When a thin film exposing the (100) face of TaHf2Si2 (ca. 14 Å thick, in the ordered crystal's own setting, outermost Hf sites occupied by Ti) is calculated with r²SCAN (remark: doubtful), the work function is 4.19 eV. We ran r²SCAN on B8 aluminum monophosphide (10-10) (15.5 Å thick film) and found that its surface energy is 1.18 J/m². We ran AM05 on MoW2Nb (010) in Immm (4.5 Å thick film) (remark: doubtful: it includes the strain energy of another functional's geometry) and found that its surface energy is 3.30 J/m². We ran HSE on Cu3NiSc4 (110) in P4/mmm (4.5 Å thick film) and found that its density of states within about 0.2 eV of the Fermi level is 0.700 states/eV per atom.